First-principles data

r²SCAN+rVV10 predicts that AsSbSnZn (Cc) has a hull distance of 12 meV atom⁻¹, a cohesive energy (E_coh) of 2.91 eV atom⁻¹, a mass density of 5.67 g/cm^3 and a formation energy per atom including spin-orbit coupling of -0.153 eV atom⁻¹.
r²SCAN gives Pd8Ga2Al intermetallic (C2/m) an unscreened Drude plasma frequency ħω_p of 4.99 eV, a lowest unscreened intraband plasma energy over electric-field directions of 4.83 eV, a plasmonic FOM (−Re ε/Im ε) at 633 nm of 0.38, a total solar absorptance of an opaque surface of 35 %, a visible light transmittance of a 10 nm film of 28 % and a bandwidth of hyperbolic dispersion of 0.00 eV.
r²SCAN gives ScZn2In intermetallic (Cmcm) an unscreened Drude plasma frequency ħω_p of 4.82 eV, a lowest volume plasmon energy Ep of 13.08 eV, a plasmonic FOM (−Re ε/Im ε) at 633 nm of 0.12, a total solar absorptance of an opaque surface of 38 %, a visible light transmittance of a 10 nm film of 21 % and a bandwidth of hyperbolic dispersion of 0.00 eV.
r²SCAN+rVV10 gives Ba4O3 (R-3m) (remark: elastically unstable) a mass density of 5.50 g/cm^3.
r²SCAN gives ErNiAl4 intermetallic (Cmcm) a nickel electric field gradient (Vzz) of -1.96 ×10²¹ V/m², a η of the EFG at Ni of 0.98, a magnitude of the Ni quadrupole coupling constant of 7.70 MHz and a highest ν_NQR(Ni) of 4.42 MHz.
r²SCAN predicts that Mg2MoIr5B2 (P4/mbm) has a Mo 4d projected DOS at the Fermi level (states/eV per Mo atom) of 0.68, an Ir 5d projected DOS at the Fermi level (states/eV per Ir atom) of 0.19 and a B 2p projected DOS at the Fermi level (states/eV per B atom) of 0.079.
r²SCAN+rVV10 gives potassium neptunium plutonium sulfide (K2NpPuS4) (P2/m) an avg. Bader vol. (K) of 21.0 Å³, an avg. Bader vol. (Np) of 21.2 Å³, an avg. Bader vol. (Pu) of 20.9 Å³ and an avg. Bader vol. (S) of 32.8 Å³.
r²SCAN+rVV10 gives CuTeSe2 (Cm) a calculated band gap of 0.00 eV.
r²SCAN predicts that KO12P3Sn4 (R3c) has a potassium electric field gradient (Vzz) of 1.40 ×10²¹ V/m², a η of the EFG at K of 0.00, a magnitude of the K quadrupole coupling constant of 2.05 MHz, a highest ν_NQR(K) of 1.02 MHz, a phosphorus electric field gradient (Vzz) of -0.43 ×10²¹ V/m² and a η of the EFG at P of 0.28.
r²SCAN predicts that HfTiZn4 intermetallic (Pmmm) has a ρλ along the worst axis of 28.4 ×10⁻¹⁶ Ω m².
r²SCAN gives Sc6MgNi2 intermetallic (Immm) a magnetic moment per atom of 0.00 μB/atom.
r²SCAN+U shifted to the HSE06 gap predicts that LaTiO3 (R-3c) has a n∞ of 2.28, an ε∞ of 5.21, an index of refraction n for 589 nm light of 2.47, a long-wavelength birefringence of 0.066, a birefringence (λ = 589 nm) of 0.138 and a direct-transition absorption onset at α = 1 × 10⁴ cm⁻¹ of 2.45 eV.